post-perovskite magnesium metagermanate in Cmcm, #63
functional: HSE
E$_{form}$: -2.1 eV atom⁻¹
measured: MgGeO3 (phase not stated): formation enthalpy -1208.3 kJ/mol, or -2.5046 eV/atom (298 K)

AlSiO$_{3}$ in P-31m, #162
functional: r²SCAN
remark: without LO-TO splitting
highest-frequency Γ mode without LO–TO splitting: 936 1/cm

MgAgP in P4/nmm
functional: WC
remark: doubtful: it includes the strain energy of another functional's geometry
E$_{form}$: -0.3 eV atom⁻¹

RhGe$_{2}$ in I4/mcm, #140
functional: MS-B86bl
atomic volume: 15 Å³ per atom

LuSbO$_{3}$ in R3m, #160
functional: GAM
remark: doubtful: it includes the strain energy of another functional's geometry
E$_{form}$: -2.2 eV atom⁻¹

CsCl-type rhodium aluminide, +2% uniaxial strain along [110]
functional: PBEsol+DMFT
computed bandgap energy: 0.0 eV

pyrite-type GeN$_{2}$ in Pa-3, #205
functional: GGA-PBEsol
atomic volume: 9 Å³ per atom

PtLi2In in P4/mmm, on the lattice of PtAu2In
functional: r²SCAN
computed bandgap energy: 0.0 eV

CdCu in P4/mmm, #123
functional: HSE
remark: without LO-TO splitting
highest-frequency Γ mode without LO–TO splitting: 159 1/cm

KNaAl$_{2}$Si$_{2}$ in P4mm, #99
functional: mBEEF
E$_{form}$: -0.1 eV atom⁻¹

PbSn$_{4}$S$_{5}$ in R-3m, #166
functional: r²SCAN
E$_{form}$: -0.5 eV atom⁻¹

Bi3O4Br in P4/mmm
functional: GW (G0W0@r²SCAN)
computed smallest valence-to-conduction band gap at the same k-point: 2.425 eV
median of the optical transition energies: 6.802 eV

Nb$_{2}$Fe$_{3}$Co in R-3m, #166
functional: AM05
remark: doubtful: it includes the strain energy of another functional's geometry
E$_{form}$: -0.2 eV atom⁻¹

Ca$_{2}$HfZrP$_{4}$ in P2/m, #10
functional: HISS
computed bandgap energy: 0.0 eV

In5GaP4As2 in P1
functional: HSE
maximum zone-centre vibrational frequency of the computational cell: 337.0 1/cm
mixing energy relative to Ga$_{3}$P$_{2}$As and In$_{3}$P$_{2}$As in the C222 structure: 9.976 meV atom⁻¹

Sr$_{2}$Al$_{2}$Si$_{2}$P$_{3}$N$_{3}$ in P1, #1
functional: GGA-PBEsol
atomic volume: 17 Å³ per atom

AgAlO2 in P63/mmc, +3% uniaxial strain along [0001]
functional: r²SCAN
average lateral strain: -0.408 %

SnHgS$_{2}$ in R-3m, #166
functional: r²SCAN
atomic volume: 26 Å³ per atom

Ba$_{2}$Sn$_{3}$O$_{8}$ in C2/m, #12
functional: vdW-DF-cx
conduction-band effective mass: 0.37 m_e

Mg$_{2}$GeO$_{4}$ (magnesium orthogermanate) in Fd-3m, #227, +2.4% uniaxial strain along [001]
functional: GGA-PBEsol
wavenumber of the lowest-lying optical phonon at the Brillouin zone centre (negative if imaginary): 194.7 1/cm
average κ$_{L}$ at 300 K: 26.91 W m-1 K-1
lattice thermal conductivity κ$_{⊥}$ (normal to c) at 300 K: 27.74 W m-1 K-1
c-axis lattice thermal conductivity at 300 K: 25.24 W m-1 K-1
κ$_{l}$,avg (300 K, no isotope scattering): 27.87 W m-1 K-1

RhAl2 in Cmcm
functional: r²SCAN
density of states N(E) averaged over approximately E$_{F}$ ± 0.2 eV: 0.257 states/eV per atom
orientationally averaged unscreened plasma frequency: 5.255 eV
ρ$_{0λ}$ averaged over transport directions: 14.63 10⁻¹⁶ Ω m²

rock-salt magnesium selenide, at 6 GPa
functional: HSE
computed bandgap energy: 2.8 eV
measured: MgSe (zinc blende, F-43m) at ambient pressure: band gap 4.05 eV (300 K)

TiIrP in F-43m, #216
functional: r²SCAN
directional harmonic mean hole mass ⟨1/m$_{h}$*⟩⁻¹: 0.471 m_e

Cd$_{2}$HgSeTe$_{2}$ in Cm, #8
functional: GGA-PBEsol
atomic volume: 32 Å³ per atom

Al$_{4}$P$_{2}$AsSb in Amm2, #38, +0.75% biaxial strain in the (001) plane
functional: r²SCAN
computed bandgap energy: 0.8 eV

LiCaCoH6 in F-43m, +1% biaxial strain in the (110) plane
functional: DFT-LDA
strain energy: 0.432 meV atom⁻¹
mean in-plane normal stress in the tension-positive convention: 1.053 GPa

Au$_{3}$AgZn$_{2}$ in P4/mmm, #123
functional: AM05
remark: doubtful: it includes the strain energy of another functional's geometry
E$_{form}$: -0.2 eV atom⁻¹

HgZn3Te2S2 in Cm
functional: Stillinger-Weber (force field)
polycrystalline shear modulus in the Voigt-Reuss-Hill approximation: 26.51 GPa
Young's modulus (Voigt–Reuss–Hill average): 71.10 GPa
maximum zone-centre vibrational frequency of the computational cell: 417.2 1/cm
mixing energy relative to HgZn$_{3}$S$_{4}$ and HgZn$_{3}$Te$_{4}$ in the Cm structure: 57.53 meV atom⁻¹
Poisson's ratio from the Hill-averaged bulk and shear moduli: 0.341
longitudinal acoustic velocity (polycrystalline average): 4.322 km/s

ZrS (zirconium monosulfide) in P4/nmm, #129, +1% biaxial strain in the (001) plane
functional: HSE03
computed bandgap energy: 0.0 eV
measured: unstrained ZrS (NaCl type, Fm-3m): band gap 0 eV (a metal, no gap)

K$_{4}$H$_{3}$Br in Pmmm, #47
functional: PET-MAD-S 1.6 (machine-learned potential)
E$_{form}$: -0.7 eV atom⁻¹

Cu$_{2}$CaGeTe$_{4}$ in I-42m, #121
functional: r²SCAN
crystal density: 5.129 g/cm^3
nearest-neighbor distance averaged over all atoms: 2.672 Å
a: 6.519 Å
lattice constant c: 11.43 Å
Ca-site bond length averaged over the 4 nearest neighbours: 3.056 Å

BC8 silicon
functional: GFN1-xTB (tight binding)
wavenumber of the lowest-lying optical phonon at the Brillouin zone centre (negative if imaginary): 140.5 1/cm